Computed values

1. Br6 Rh1 Tl1 (space group C2/m, no. 12): r2SCAN+rVV10 electron effective mass at 15° from the a axis 0.90 mₑ, electron effective mass me* along the b direction 1.5 mₑ, electron effective mass at 15° from the normal to the ab plane 2.1 mₑ
2. Er1 P2 Rb1 Se7 (space group C2, no. 5): r2SCAN+rVV10 electron eff. mass (6° off the (100) normal) 0.31 mₑ, electron effective mass me* along the b direction 0.51 mₑ, electron m* at 6° relative to the c axis 3.0 mₑ
3. Cs2 Li1 Mn1 O4 (space group Cmc2₁, no. 36): r2SCAN+U electron m* (∥ a) 1.5 mₑ
4. C₉H₁₄O₅ (space group P2₁, no. 4): r2SCAN+rVV10 electron effective mass me* along the b direction 5.5 mₑ, electron effective mass at 4° from the a axis 37 mₑ
5. C₄H₁₂ClP (space group P6₃mc, no. 186): r2SCAN+rVV10 electron mass m* in the basal (ab) plane 0.60 mₑ, electron m* (∥ c) 0.66 mₑ
6. Br8 Cs1 Pb2 V1 (space group P-1, no. 2): r2SCAN+U+rVV10 conduction-band effective mass at 3° from [01−1] 20 mₑ, electron eff. mass (2° off the (100) normal) 26 mₑ
7. CsK2PdO2 (space group Pnnm): r2SCAN+rVV10 electron m* (∥ a) 7.3 mₑ, electron m* (∥ c) 12 mₑ, electron effective mass me* along the b direction 12 mₑ
8. Ba3 Cu1 O9 Sb2 (space group Cmc2₁, no. 36): r²SCAN electron effective mass me* along the b direction 0.27 mₑ, electron m* (∥ a) 0.37 mₑ, electron m* (∥ c) 0.51 mₑ
9. Cu10ZnFe4Sn5S20 (space group I-42m): r²SCAN electron mass m* in the basal (ab) plane 0.41 mₑ
10. Li2NpO4 (space group Pnma): r²SCAN electron effective mass me* along the b direction 1.9 mₑ, electron m* (∥ c) 2.3 mₑ
11. As1 Ba4 H5 (space group C2/m, no. 12): r2SCAN+rVV10 electron effective mass at 8° from the normal to the ab plane 0.83 mₑ, electron effective mass me* along the b direction 0.90 mₑ, electron effective mass at 8° from the a axis 1.6 mₑ
12. Ba1 Sn1 Te3 (space group C2/m, no. 12): r2SCAN+rVV10 conduction-band effective mass at 10° from [101] 0.13 mₑ, electron effective mass me* along the b direction 0.40 mₑ, electron m* at 30° relative to the c axis 0.49 mₑ